DFT results

formula, space group, system, method, result
Pt₄GeSi, #123, -, AM05, average DOS within approximately ±0.2 eV of the Fermi level 0.274 states/eV per atom
NbRhCu, I4mm, -, DFT (PBEsol), "average DOS within approximately ±0.2 eV of the Fermi level 0.953 states/eV per atom; average vF 2.172 10⁵ m/s; polarization-averaged intraband plasma energy 3.559 eV; ωp (basal plane) 3.718 eV; ωp ∥ c 3.219 eV; product of resistivity and electron mean free path, averaged over directions 12.46 10⁻¹⁶ Ω m²"
Sr₂PdPt, #160, at the lattice parameters of Sr₂PdCu, DFT (r2SCAN), average DOS within approximately ±0.2 eV of the Fermi level 0.611 states/eV per atom; average vF 2.699 10⁵ m/s
AgSc4Zr, P4/mmm, on the lattice of MgSc4Zr, hybrid DFT (HSE06), average DOS within approximately ±0.2 eV of the Fermi level 0.899 states/eV per atom
Mn3Pb, P63/mmc, -, DFT (PBEsol), average DOS within approximately ±0.2 eV of the Fermi level 1.340 states/eV per atom; spin polarization near the Fermi level 37.88 %; G_VRH 58.34 GPa; aggregate Young's modulus Y (VRH) 152.7 GPa; elastic stiffness c11 189.7 GPa; elastic stiffness c12 88.28 GPa
ZrCdIn₂, #123, -, WC, average DOS within approximately ±0.2 eV of the Fermi level 0.344 states/eV per atom
RuAu3, Pm-3m, on the lattice of RuPt3, DFT-LDA, average DOS within approximately ±0.2 eV of the Fermi level 1.210 states/eV per atom; average vF 2.781 10⁵ m/s
ScHf₄Ti, #38, under biaxial strain of +1.2% in the (100) plane, optB86b-vdW, average DOS within approximately ±0.2 eV of the Fermi level 0.770 states/eV per atom
AuCuSi, F-43m, -, hybrid DFT (HSE06), average DOS within approximately ±0.2 eV of the Fermi level 0.302 states/eV per atom; average vF 13.39 10⁵ m/s
CsVTe2, C2/c, -, PBEsol+SOC, average DOS within approximately ±0.2 eV of the Fermi level 0.822 states/eV per atom; maximum local spin moment 1.977 μB; maximum absolute local orbital moment 0.012 μB
ZrV₂C₂, #71, -, DFT-LDA, average DOS within approximately ±0.2 eV of the Fermi level 0.385 states/eV per atom
Ti₅Fe, #123, -, MS2, average DOS within approximately ±0.2 eV of the Fermi level 1.134 states/eV per atom
YTiPO, #129, -, hybrid DFT (HSE06), average DOS within approximately ±0.2 eV of the Fermi level 0.324 states/eV per atom
TiCu₃, #221, at the lattice parameters of TiPd₃, DFT (r2SCAN), average DOS within approximately ±0.2 eV of the Fermi level 1.268 states/eV per atom; average vF 2.714 10⁵ m/s; spin polarization near the Fermi level 48.79 %; maximum local spin moment 1.140 μB
TiIr7, Fm-3m, +2% biaxial strain in the (001) plane, r²SCAN+SOC, average DOS within approximately ±0.2 eV of the Fermi level 0.659 states/eV per atom; E_strain 20.62 meV/atom; avg. in-plane stress (+ = tension) 11.18 GPa
Cu3AsSe4, P-43m, -, v2-sregTM, average DOS within approximately ±0.2 eV of the Fermi level 0.393 states/eV per atom
SrYAl₄, #119, -, hybrid DFT (HSE06), average DOS within approximately ±0.2 eV of the Fermi level 0.536 states/eV per atom; elastic stiffness c11 57.59 GPa; elastic stiffness c12 67.82 GPa; elastic stiffness c13 35.91 GPa; elastic stiffness c33 130.1 GPa; elastic stiffness c44 38.01 GPa
Sr₂PdIn₃, #8, -, HISS, average DOS within approximately ±0.2 eV of the Fermi level 0.252 states/eV per atom
MoFe₂Rh, #139, -, DFT (PBEsol), average DOS within approximately ±0.2 eV of the Fermi level 1.226 states/eV per atom; average vF 3.078 10⁵ m/s; spin polarization near the Fermi level -13.43 %; G_VRH 136.7 GPa; aggregate Young's modulus Y (VRH) 310.7 GPa; elastic stiffness c11 305.8 GPa
RuAl3, Pmmn, on the lattice of AgAl3, DFT-LDA, average DOS within approximately ±0.2 eV of the Fermi level 0.623 states/eV per atom
Mo₂TiC₃, #139, -, DFT-LDA, average DOS within approximately ±0.2 eV of the Fermi level 0.461 states/eV per atom
NiAu₂Zn, #123, -, WC, average DOS within approximately ±0.2 eV of the Fermi level 0.278 states/eV per atom; average vF 5.222 10⁵ m/s
HfIr3, Pm-3m, -, MS2, average DOS within approximately ±0.2 eV of the Fermi level 0.654 states/eV per atom; average vF 5.097 10⁵ m/s
zincblende CoN, -, under 3 GPa pressure, vdW-DF, average DOS within approximately ±0.2 eV of the Fermi level 0.772 states/eV per atom; average vF 4.770 10⁵ m/s